Computed values

## amorphous InGaZnO4 generated with a cooling rate of 270 K/ps, O atom (neighbours Zn at 1.84 Å (which has 3 O), Ga at 1.89 Å (5 O), Zn at 1.92 Å (4 O)), pristine structure from quench run 2, 1 eV line broadening, absolute energy scale set by the measured peak of ZnO
r2SCAN with half a core hole results
remark: not checked against measurements; a learned potential made the glass
O K-edge absorption intensity at the top of peak 1 of 4 (as a cross section): 1.09 Mb
oxygen K-edge photoabsorption cross section at peak 2 of 4: 0.69 Mb
absolute height of the 3rd of 4 oxygen K-edge absorption peaks: 0.74 Mb
O K-edge XAS peak cross-section (peak 4 of 4): 0.71 Mb